First-principles data

MgPd5Ga2 in I4/mmm, #139 was studied in DFT-r2SCAN, where its density of states within about 0.4 eV of the Fermi level equals 0.253 states/eV per atom.
Within PET-MAD-S 1.6 (machine-learned potential), PbSn5SeS5 in P1, #1 is found to have an energy of formation of -0.48 eV per atom.
The (11-20) face of MgZn3S3Se in P3m1, #156 (slab thickness = 9.7 Å) was studied in DFT-HSE06, where its computed band gap equals 3.41 eV.
Within PET-OMat-S (machine-learned potential), the (100) face of Hf2Co2In in P4/mbm, #127 (slab thickness = 7.1 Å) is found to have a surface energy of 1.64 J/m².
A neutral Ru vacancy (site 7 of 7) in MoRu7Co2 in Cm (30-atom cell) was studied in DFT-r2SCAN, where its density of states within about 0.4 eV of the Fermi level equals 1.043 states/eV per atom.
Within PET-OMAD-S (machine-learned potential), the (110) surface of AuSbTe in C2/c (12.6 Å film) is found to have a surface energy of 0.29 J/m².
Within DFT-PBEsol, the (100) surface of Zn7Al in I4/mmm (7.7 Å film) is found to have a surface energy of 1.14 J/m².
A neutral Al-on-Mg antisite (10-fold site) in BaMg8Al4 in I4/mmm (52-atom cell, from the pure elements) was studied in r2SCAN+D3(BJ)+SOC (remark: doubtful: it includes the strain energy of another functional's geometry), where its defect formation energy equals 0.03 eV.
Substitutional Re on the Ti site in NiAs-type TiSe in P6_3/mmc, #194 (substituted fraction x = 1/18) was studied in rev-vdW-DF2 (remark: doubtful: it includes the strain energy of another functional's geometry), where its substitution energy equals 3.76 eV.
Within DFT-r2SCAN, the (100) face of Ba2YO3F in P4/nmm, #129 (slab thickness = 6.5 Å) is found to have an electron affinity of 0.88 eV.
Substitutional Ti on the Zr site (next to 4 Au, 4 In and 4 Zr) in Zr3Au2In in P4/mmm, #123 (substituted fraction x = 1/12) was studied in HSE03, where its density of states within about 0.4 eV of the Fermi level equals 0.799 states/eV per atom.
Within DFT-HSE06, Hf4GaC2Se in P-6m2, #187 is found to have a density of states within about 0.4 eV of the Fermi level of 0.190 states/eV per atom.
Within DFT-PBEsol, CaPtCuGa2 in P4/nmm is found to have a density of states within about 0.2 eV of the Fermi level of 0.412 states/eV per atom.
Within r2SCAN+D3(BJ), the (10-10) surface of BaPdO3 in P63mc (19.6 Å film) is found to have a surface energy of 0.72 J/m².
A (110) film of Ti2ZnGe3 (~8 Å thick, indexed on the ordered crystal's axes) was studied in DFT-PBEsol, where its computed band gap equals 0.00 eV.
As substituting for Te (3-fold site) in AgTe3I in Pmna (1 in 24) was studied in PET-OMAD-S (machine-learned potential), where its substitution energy equals 0.31 eV.
The (001) surface of Na3NbSe4 in I-43m (11.0 Å film) was studied in TASK, where its computed band gap equals 2.22 eV.
The (10-10) face of Ba2Pd6GaAs in R-3m, #166 (slab thickness = 7.6 Å) was studied in DFT-r2SCAN, where its work function equals 3.24 eV.
The (110) face of CsCl-type KF (slab thickness = 13.5 Å) was studied in DFT-HSE06, where its surface energy equals 0.31 J/m².
Within DFT-PBEsol, the (010) face of ScZnSn in Pnma, #62 (slab thickness = 8.6 Å) is found to have a work function of 4.26 eV.
ZrTi2Sn2S10 in P3m1, #156 was studied in HSE06+D3(BJ), where its computed widest gap near the Fermi level equals 1.228 eV and its computed gap between filled and empty levels equals 1.228 eV.
Within DFT-HSE06, In7As3Sb4 in Cm, #8 is found to have a computed gap between filled and empty levels of 0.048 eV.
Within PET-MAD-S 1.6 (machine-learned potential), neutral H at an interstitial site in YPt2Cu in P4/mmm, #123 (vs. pure elements, 32 atoms/cell) is found to have a defect formation energy of 0.40 eV.
Within r2SCAN+SOC, the (10-10) face of Ti2NbRu6Al3 in P-3m1, #164 (slab thickness = 7.4 Å) is found to have a computed band gap of 0.00 eV.